Simulation summary

ordered Cd0.875Zn0.125Se0.625Te0.375 (P3m1, trigonal), bismuth dopant on a selenium site (Bi(Se)) (site 3 of 5), substituted fraction x = 1/15 | DFT (r2SCAN) | substitution energy 2.67 eV
B3As2Sb (I-4m2), P substituting for As, 1 in 10 | SCAN (remark: doubtful: it includes the strain energy of another functional's geometry) | substitution energy -0.56 eV
TiTa5Al2C4 (P3m1, trigonal), gallium dopant on an aluminum site (Ga(Al)) (next to 6 Al and 6 Ta), substituted fraction x = 1/8 | DFT (r2SCAN) | substitution energy 0.11 eV
delafossite AgAlO2 (R-3m, rhombohedral), selenium dopant on an oxygen site (Se(O)), substituted fraction x = 1/26 | MACE-MPA-0 (machine-learned potential) | substitution energy 5.01 eV
Li2HgSnTe4 (I-42m, tetragonal), cadmium dopant on a mercury site (Cd(Hg)), substituted fraction x = 1/4 | MACE-MPA-0 (machine-learned potential) | substitution energy -0.65 eV
Heusler NbRu2Al, lead dopant on a niobium site (Pb(Nb)), substituted fraction x = 1/8 | DFT (r2SCAN) | substitution energy 3.04 eV
FeF2 (Pa-3), Cu substituting for Fe, 1 in 16 | DFT (r2SCAN) | substitution energy -2.27 eV
K2HfTeO6 (Fm-3m, cubic), niobium dopant on a hafnium site (Nb(Hf)), substituted fraction x = 1/4 | PET-MAD-S 1.6 (machine-learned potential) | substitution energy 2.27 eV
La2PtGe3 (Pmm2, orthorhombic), barium dopant on a lanthanum site (Ba(La)) (next to 10 Ge and 2 Pt), substituted fraction x = 1/8 | PET-OMAD-S (machine-learned potential) | substitution energy 0.95 eV
HfNb2CN2 (I4mm, tetragonal), fluorine dopant on a carbon site (F(C)), substituted fraction x = 1/5 | BEEF-vdW (remark: doubtful: it includes the strain energy of another functional's geometry) | substitution energy -1.20 eV
Mg4Pd3In (P4/mmm, tetragonal), tin dopant on a magnesium site (Sn(Mg)), substituted fraction x = 1/16 | hybrid DFT (HSE06) | substitution energy 0.27 eV
Sr5BiAs2 (Fmmm, orthorhombic), nickel dopant on an arsenic site (Ni(As)), substituted fraction x = 1/8 | DFT (r2SCAN) (remark: doubtful: the cells may be in different spin or electronic states, so their differences needn't come from the stated change) | substitution energy 3.38 eV
In5Al2As7 (I-4m2, tetragonal), lead dopant on an indium site (Pb(In)) (site 1 of 3), substituted fraction x = 1/10 | PET-OMat-S (machine-learned potential) | substitution energy 0.99 eV
AlB2-type ScB2 (P6/mmm, hexagonal), fluorine dopant on a boron site (F(B)), substituted fraction x = 1/16 | r2SCAN+SOC | substitution energy -0.16 eV
ZrPtIn (F-43m, cubic), cobalt dopant on a platinum site (Co(Pt)), substituted fraction x = 1/8 | SevenNet-l3i5 (machine-learned potential) | substitution energy 1.86 eV
BaHf4S8 (R-3m), N substituting for S (site 2 of 2), 1 in 16 | vdW-DF-cx (remark: doubtful: it includes the strain energy of another functional's geometry) | substitution energy -0.27 eV
D03 Fe3Si, platinum dopant on an iron site (Pt(Fe)) (next to 4 Fe and 4 Si), substituted fraction x = 1/24 | DFT (r2SCAN) (remark: doubtful) | substitution energy -0.81 eV
TaNi5 (F-43m, cubic), iron dopant on a nickel site (Fe(Ni)) (16-fold site), substituted fraction x = 1/20 | hybrid DFT (HSE06) (remark: doubtful: it includes the strain energy of another functional's geometry) | substitution energy -1.13 eV
Ti3Sn (Pm-3m, cubic), lanthanum dopant on a titanium site (La(Ti)), substituted fraction x = 1/24 | DFT (LDA) (remark: doubtful: it includes the strain energy of another functional's geometry) | substitution energy 1.04 eV
YAG (Y3Al5O12) (Ia-3d), Zr substituting for Y, 1 in 12 | r2SCAN+rVV10 | substitution energy 2.23 eV
Ge3Sb2SeTe5 (P1), Sn substituting for Ge (site 2 of 3), 1 in 9 | BEEF-vdW (remark: doubtful: it includes the strain energy of another functional's geometry) | substitution energy -0.37 eV
MgIn2HfO6 (R3, rhombohedral), silicon dopant on an indium site (Si(In)) (site 1 of 2), substituted fraction x = 1/8 | r2SCAN+SOC | substitution energy -0.09 eV
Li2AlBS4 (I-4), Ge substituting for B, 1 in 8 | hybrid DFT (HSE06) | substitution energy 1.65 eV
Hf3S2SeTe3 (Cm), Ta substituting for Hf (next to 2 S, 1 Se and 3 Te), 1 in 9 | rVV10 | substitution energy 1.92 eV